{"formula": "bare GaAs(110)", "case": "band of the antisymmetric N-C stretch of CH3 bonded to N (one mode per cell) at the reacting site after the step SiMe3(NMe2) → SiMe3* + NMe2*, 1.4 nm² cell", "xc": "rev-vdW-DF2", "remark": "the product may have lower forms", "mean length of the stretching bonds [Å]": 1.447}
{"formula": "abstraction reaction Nb(CH₃)₃Cl₂ + CH₃ → Nb(CH₂)(CH₃)₂Cl₂ + CH₄ in the gas phase", "xc": "transition-state theory with Eckart tunneling on ωB97M-V//ωB97X-D3(BJ)", "remark": "not checked against measurements", "log10 of the reaction probability per collision (100 °C, high-pressure limit)": -8.1, "log10 of the reaction probability per collision (200 °C, high-pressure limit)": -7.2, "log10 of the reaction probability per collision (300 °C, high-pressure limit)": -6.6, "log10 of the reaction probability per collision (400 °C, high-pressure limit)": -6.1}